crystal; space group; system; theory; result
(110) Sr2Ca2In2N surface; I4_1/amd; 7.3 Å film; DFT-r2SCAN; surface energy 0.78 J m-2
(100) RuRh8 surface; I4/mmm; 12.0 Å film; DFT-PBEsol; density of states within about 0.2 eV of the Fermi energy 1.384 states/eV per atom